Compound, Case, Functional, Remark, Result
the reaction HCl* → Cl* + H* on Al-terminated γ-TiAl(110) precovered with 11.0 Cl per nm², 1.37 nm² cell, harmonic transition-state theory on optB88-vdW//rev-vdW-DF2, "the same calculation in rev-vdW-DF2 missed its lab check on clean surfaces' barriers; the layer has a lower arrangement that the search missed; the surface itself rearranges; counts from the reactant's rearranged layer; the top may be too high, as its layer is in a higher form than the reactant's; may include a further rebuilding of the surface; the layer is metastable", "log10 of the reaction probability per collision from the gas (300 °C, if the layer doesn't block it) -21.5"
"CH₃CH(CH₃)OH* → CH₃C(CH₃)OH* + H* on Rh(111) with 2.5 nm⁻² of preadsorbed N,N'-dimethylacetamidinate", "1.57 nm² cell, Me-amd: N,N'-dimethylacetamidinate", harmonic transition-state theory on optB88-vdW//rev-vdW-DF2, "the same calculation in rev-vdW-DF2 missed its lab check on clean surfaces' barriers; any barrier to entering the layer is left out; may be too fast, as any rise to the separated fragments isn't counted", "log10 of the reaction probability per collision from the gas (300 °C, if the layer doesn't block it) -4.5"
reaction Ir(C2H4)2(Cp)* → Ir(C2H4)(Cp)* + C2H4* on Ir(211) precovered with 7.7 CO per nm², cell cross-section 1.82 nm^2, harmonic transition-state theory on optB88-vdW//rev-vdW-DF2, "the same calculation in rev-vdW-DF2 missed its lab check on clean surfaces' barriers; any barrier to entering the layer is left out; may be too fast, as any rise to the separated fragments isn't counted", "log10 of the reaction probability per collision from the gas (300 °C, if the layer doesn't block it) 0.0"
Al(CH₃)₂–H bond-breaking step AlH(CH₃)₂* → Al(CH₃)₂* + H* on Al-terminated RuAl(100) with 11.2 CO nm⁻² preadsorbed, cell cross-section 1.07 nm^2, harmonic transition-state theory on r2SCAN+rVV10//rev-vdW-DF2, "the same calculation in rev-vdW-DF2 missed its lab check on clean surfaces' barriers; the surface itself rearranges; the layer rearranges into a higher form than its reference, and a lower one may exist", "log10 of the reaction probability per collision from the gas (300 °C, if the layer doesn't block it) -12.9"
reaction SiH₂I₂* → SiH₂I* + I* on Si-terminated CoSi₂(111) precovered with 3.4 (EtCp) per nm², cell cross-section 1.49 nm^2, harmonic transition-state theory on RPBE//rev-vdW-DF2, "the layer has a lower arrangement that the search missed; a lower path may have been missed; no saddle, and the path may rise further", "log10 of the reaction probability per collision from the gas (300 °C, if the layer doesn't block it) -25.5"
the reaction Ni(dmap)2* → Ni(dmap)* + dmap* on Ni/Si-terminated NiSi(111) precovered with 5.2 Cl per nm², "1.54 nm² cell, dmap: 1-dimethylamino-2-propoxide", harmonic transition-state theory on RPBE//rev-vdW-DF2, "the layer rearranges into a higher form than its reference, and a lower one may exist; the search may have missed a lower arrangement of the layer; a lower path may have been missed; may be too fast, as any rise to the separated fragments isn't counted", "log10 of the reaction probability per collision from the gas (300 °C, if the layer doesn't block it) -9.6"
the reaction Si3H8* → SiH3SiH2SiH2* + H* on Si-terminated NbSi2(10-12) precovered with 5.2 I per nm², 1.53 nm² cell, harmonic transition-state theory on rev-vdW-DF2, "this method missed its lab check on clean surfaces' barriers; the surface itself rearranges; the layer rearranges into a higher form than its reference, and a lower one may exist; any barrier to entering the layer is left out; no saddle, as the path falls straight to the products", "log10 of the reaction probability per collision from the gas (300 °C, if the layer doesn't block it) -1.4"
reaction MoH2Cp2* → MoH2(cyclo[CCHCHCHCH])(Cp)* + H* on Mo(111), -, harmonic transition-state theory on r2SCAN+rVV10//rev-vdW-DF2, "the same calculation in rev-vdW-DF2 missed its lab check on barriers; it probably has a faster way to split; only an estimate, as no saddle converged; further bonds break past the saddle", log10 of the reaction probability per collision from the gas (300 °C) 0.0
reaction CoCp(CO)2* → Co(cyclo[CCHCHCHCH])(CO)2* + H* on Co/Si-terminated CoSi(100) precovered with 2.6 N(CH3)2 per nm², cell cross-section 1.56 nm^2, harmonic transition-state theory on r2SCAN+rVV10//rev-vdW-DF2, "the same calculation in rev-vdW-DF2 missed its lab check on clean surfaces' barriers; the slab's lower magnetic state isn't used; may be too fast, as any rise to the separated fragments isn't counted", "log10 of the reaction probability per collision from the gas (300 °C, if the layer doesn't block it) 0.0"
AlH(CH₃)₂* → AlH(CH₃)* + CH₃* on Al/Rh-terminated RhAl(110) with 15.8 Rh/nm² preadsorbed, cell cross-section 1.01 nm^2, harmonic transition-state theory on optB88-vdW//rev-vdW-DF2, "the same calculation in rev-vdW-DF2 missed its lab check on clean surfaces' barriers; the barrier may be far too high, as the top wasn't joined to the reactant; no saddle, as the path falls straight to the products", log10 of the reaction probability per collision from the gas (300 °C) 0.0
"Al(CH₃)₂Cl* → Al(CH₃)₂* + Cl* on Br-precovered, Al-terminated Al₃Ti(110) (8.6 Br/nm²)", cell cross-section 1.4 nm^2, harmonic transition-state theory on optB88-vdW//rev-vdW-DF2, "the same calculation in rev-vdW-DF2 missed its lab check on clean surfaces' barriers; the layer has a lower arrangement that the search missed; the surface itself rearranges; counts from the reactant's rearranged layer; the top may be too high, as its layer is in a higher form than the reactant's; may include a further rebuilding of the surface; may be too fast, as any rise to the separated fragments isn't counted", "log10 of the reaction probability per collision from the gas (300 °C, if the layer doesn't block it) -15.2"
Si₂H₆* → SiH₃SiH₂* + H* over Ni-terminated δ-Ni₂Si(100) (axes b < a < c) in the presence of 5.7 Cl per nm², cell cross-section 1.05 nm^2, harmonic transition-state theory on optB88-vdW//rev-vdW-DF2, "the same calculation in rev-vdW-DF2 missed its lab check on clean surfaces' barriers; the barrier may be too high, as the path starts above the reactants' lowest state; the saddle has no imaginary mode on a rigid slab", "log10 of the reaction probability per collision from the gas (300 °C, if the layer doesn't block it) 0.0"
the reaction NH3* → NH2* + H* on Al/Co-terminated CoAl(110) precovered with 3.3 I per nm², 0.91 nm² cell, harmonic transition-state theory on RPBE//rev-vdW-DF2, any barrier to entering the layer is left out, "log10 of the reaction probability per collision from the gas (300 °C, if the layer doesn't block it) -7.3"
reaction Al(N(CH3)2)3* → Al(N(CH3)2)2* + N(CH3)2* on Al-terminated θ-CuAl2(001) precovered with 2.2 hfac per nm², "1.83 nm² cell, hfac: hexafluoroacetylacetonate", harmonic transition-state theory on RPBE//rev-vdW-DF2, "the layer has a lower arrangement that the search missed; the surface itself rearranges; the layer rearranges into a higher form than its reference, and a lower one may exist; the search may have missed a lower arrangement of the layer; may be too fast, as any rise to the separated fragments isn't counted", "log10 of the reaction probability per collision from the gas (300 °C, if the layer doesn't block it) -40.0"
MoI₄* → MoI₃* + I* step on Si-terminated t-MoSi₂(112) at a N(CH₃)₂ precoverage of 4.0 nm⁻², cell cross-section 1.24 nm^2, harmonic transition-state theory on r2SCAN+rVV10//rev-vdW-DF2, "the same calculation in rev-vdW-DF2 missed its lab check on clean surfaces' barriers; the saddle has no imaginary mode on a rigid slab; the layer rearranges into a higher form than its reference, and a lower one may exist; may be too fast, as any rise to the separated fragments isn't counted", "log10 of the reaction probability per collision from the gas (300 °C, if the layer doesn't block it) -4.8"
HCHO* → CH₂* + O* on Ru(0001) at a MeCp precoverage of 1.9 nm⁻², cell cross-section 1.59 nm^2, harmonic transition-state theory on rev-vdW-DF2, this method missed its lab check on clean surfaces' barriers; any barrier to entering the layer is left out, "log10 of the reaction probability per collision from the gas (300 °C, if the layer doesn't block it) 0.0"
IrCl(CO)₃* → Ir(CO)₃* + Cl* on Al/Ir-terminated IrAl(110) with 5.9 Cl/nm² preadsorbed, cell cross-section 1.02 nm^2, harmonic transition-state theory on r2SCAN+rVV10//rev-vdW-DF2, "the same calculation in rev-vdW-DF2 missed its lab check on clean surfaces' barriers; the layer rearranges into a higher form than its reference, and a lower one may exist; the barrier may be far too high, as the top wasn't joined to the reactant; no saddle, as the path falls straight to the products; may be too fast, as any rise to the separated fragments isn't counted", "log10 of the reaction probability per collision from the gas (300 °C, if the layer doesn't block it) 0.0"
reaction RuCl₄* → RuCl₃* + Cl* on Ru/Si-terminated CsCl-type RuSi(110) with 7.2 CH₃ per nm² preadsorbed, cell cross-section 0.97 nm^2, harmonic transition-state theory on rev-vdW-DF2, "this method missed its lab check on clean surfaces' barriers; the saddle has no imaginary mode on a rigid slab; the surface itself rearranges; the layer rearranges into a higher form than its reference, and a lower one may exist; may be too fast, as any rise to the separated fragments isn't counted", "log10 of the reaction probability per collision from the gas (300 °C, if the layer doesn't block it) 0.0"
the reaction Si3H8* → SiH3SiHSiH3* + H* on Si-terminated tetragonal WSi2(112) precovered with 9.6 Si per nm², 1.24 nm² cell, harmonic transition-state theory on RPBE//rev-vdW-DF2, -, log10 of the reaction probability per collision from the gas (300 °C) -13.1
dissociation of adsorbed SiH₃Cl into adsorbed SiH₃ and adsorbed Cl on the Si-terminated (011) surface of IrSi (b < a < c setting) precovered with 7.6 Si per nm², cell cross-section 1.57 nm^2, harmonic transition-state theory on RPBE//rev-vdW-DF2, -, log10 of the reaction probability per collision from the gas (300 °C) -11.4
SiH₂I₂(ads) → SiH₂I(ads) + I(ads) on Si-terminated Mo₃Si(110) at an I precoverage of 5.9 nm⁻², cell cross-section 1.35 nm^2, harmonic transition-state theory on RPBE//rev-vdW-DF2, "any barrier to entering the layer is left out; only an estimate, as no saddle converged", "log10 of the reaction probability per collision from the gas (300 °C, if the layer doesn't block it) -30.2"
reaction Pt(CH3)2(CO)2* → Pt(CH3)2(CO)* + CO* on Si-terminated PtSi(011) (axes b < a < c) precovered with 17.7 Pt per nm², cell cross-section 1.58 nm^2, harmonic transition-state theory on RPBE//rev-vdW-DF2, "may be too fast, as any rise to the separated fragments isn't counted", log10 of the reaction probability per collision from the gas (300 °C) -0.7